Compound  System  Theory  Remark  Solution energy (taking up corundum and giving off monoclinic ZrO2) [eV per Al]  Change on doping in the vacuum-level step (face near the dopants minus far face) [eV]
unsupported (101) nanosheet comprising 6 cationic layers of t-ZrO2 (P42/nmc)  (hkl) relative to a 3.6 Å × 3.6 Å × 5.2 Å cell, 1 × 2 in-plane supercell, adsorbate-free, 2 Al on Zr sites with 1 V_O per 91 Å² cell, dopants one cation layer below the surface  PBEsol on r2SCAN+rVV10 geometries  not checked against measurements; includes a move of the O vacancy to the surface  0.433  -0.49